DFT results

NaLiGe2Br6 in C2/c; r²SCAN+rVV10; Li quadrupolar coupling magnitude 0.050 MHz; highest NQR transition frequency for Li 0.027 MHz; principal component of the electric field gradient at the germanium site -5.00 ×10²¹ V/m²; Ge quadrupolar asymmetry parameter ηQ 0.43; Ge quadrupolar coupling magnitude 23.7 MHz; highest NQR transition frequency for Ge 3.89 MHz
V₂MoCr₃ in Cmmm, #65; r²SCAN; Mo quadrupolar coupling magnitude 0.283 MHz; highest NQR transition frequency for Mo 0.082 MHz
NiPdAu₂Bi₆ in P2₁/c, #14; r²SCAN+rVV10; Pd quadrupolar coupling magnitude 46.7 MHz; highest NQR transition frequency for Pd 13.6 MHz
Ba₃InBi₃ in P6₃/m, #176; r²SCAN+rVV10; In quadrupolar coupling magnitude 471 MHz; highest NQR transition frequency for In 78.6 MHz; principal component of the electric field gradient at the bismuth site 63.3 ×10²¹ V/m²; Bi quadrupolar asymmetry parameter ηQ 0.37; Bi quadrupolar coupling magnitude 645 MHz; highest NQR transition frequency for Bi 106 MHz